Computed values

SevenNet-l3i5 (machine-learned potential) gives Sc2NbSi2 (P4/mbm) (remark: without LO-TO splitting) a highest phonon wavenumber at q = 0 (without LO–TO splitting) of 395 1/cm.
hybrid DFT (HSE06) gives HfZr$_{3}$O$_{8}$ (C222) a calculated largest eigenvalue gap in the neighborhood of the Fermi level of 5.676 eV and a calculated energy gap between occupied and unoccupied states of 5.676 eV.
TM gives v$_\text{Ga}^{0}$ (site 7 of 8) in a sheet of Ga$_{4}$Te$_{2}$SeS (32-atom host supercell, chemical potentials taken from the elemental phases) (remark: doubtful: it includes the strain energy of another functional's geometry) a formation energy E$_{f}$ of 2.66 eV.
WC predicts that Ga$_\text{Sn}$ in Ba$_{3}$LaSn$_{2}$O$_{9}$ (P$\bar{3}$m1) (substitution level 1/4) (remark: doubtful: it includes the strain energy of another functional's geometry) has an energy of substitution of 1.25 eV.
DFT (r2SCAN) gives Mn$_\text{Zn}^{0}$ in MnAgZn (P4/nmm) (supercell of 24 atoms) (remark: doubtful) an average displacement of first-nearest-neighbor atoms away from the defect site of 0.001 Å and a largest host-atom relaxation distance of 0.252 Å.
DFT (r2SCAN) gives Cd substituting for Ga (9-fold site) in CaAg6Ga4 (P-6m2) (1 in 12) an energy of substitution of 0.25 eV.
DFT-PBEsol gives the (10-10) surface of Hf6Si2P (P-62m) (6.2 Å film) a γ$_{surf}$ of 2.44 J m-2.
vdW-DF3-opt2 predicts that SrPdIn (Pnma) has a density of electronic states g(E) within roughly 0.4 eV on either side of the Fermi level of 0.525 states/eV per atom.
optB88-vdW gives Au8Zn2Sn (C2/m) a density of electronic states g(E) within roughly 0.4 eV on either side of the Fermi level of 0.266 states/eV per atom.
DFT (LDA) predicts that PuRu (Pm$\bar{3}$m) has a density of electronic states g(E) within roughly 0.2 eV on either side of the Fermi level of 2.591 states/eV per atom, a mean magnitude of the group velocity on the Fermi surface of 1.836 10⁵ m/s, a spin polarization near the Fermi level of 78.47 % and a maximum site-projected spin moment of 4.396 Bohr magnetons.
DFT-PBEsol gives Ge3SSeTe(010) (Cm) (4.0 Å thick film) an average nearest-neighbor distance of 2.532 Å, a film thickness measured between the outermost atomic centers of 2.296 Å and a smallest interatomic separation of 2.412 Å.
PBEsol+DMFT predicts that the BaNiGa$_{2}$(11$\bar{2}$0) surface (R$\bar{3}$m) (t$_{film}$ = 4.1 Å) has a long-time d-shell moment in the paramagnet (maximum over sites) of 0.086 Bohr magnetons, an instantaneous d-shell moment (maximum over sites) of 0.969 Bohr magnetons and an effective mass enhancement of 1.127.
hybrid DFT (HSE06) predicts that Ga$_\text{B}$ in Rh$_{6}$BSn$_{4}$ (P6$_{3}$/mmc) (substitution level 1/4) has a density of electronic states g(E) within roughly 0.4 eV on either side of the Fermi level of 0.199 states/eV per atom.
optB88-vdW gives Mg$_\text{Ag}$ in AgZn$_{2}$GaO$_{4}$ (I$\bar{4}$2m) (substitution level 1/4) (remark: doubtful: it includes the strain energy of another functional's geometry) an energy of substitution of -4.16 eV.
HSE03 predicts that HfCrP (P$\bar{6}$2m) has a calculated VBM–CBM gap of 0.00 eV.
hybrid DFT (HSE06) gives CrIr$_{5}$ (Cmmm) a calculated VBM–CBM gap of 0.00 eV.